Simulation summary

## Pd7InAs2 [I4/mmm]
r2SCAN results
mean interband ε2 from 800 to 2500 nm: 40

## orthorhombic InPd$_{2}$ [#62]
r2SCAN results
mean interband ε2 from 800 to 2500 nm: 35

## tetragonal GaAuV$_{2}$ [#129]
r2SCAN results
mean interband ε2 from 800 to 2500 nm: 24

## rhombohedral SnZnRu$_{2}$Sc$_{4}$ [#166]
r2SCAN results
mean interband ε2 from 800 to 2500 nm: 33